Computed values

DFT-LDA gives ThAl2 in P6/mmm a net spin moment of 0.0 μ_B/atom. r²SCAN predicts that SrNiSn4 in Cmcm has a net spin moment of 0.0 μ_B/atom. r²SCAN predicts that LuY15Ge16O56 in R-3m has a volume per atom of 11 Å³ per atom. r²SCAN predicts that KNaTeO3 in P-3 has a net spin moment of 0.0 μ_B/atom.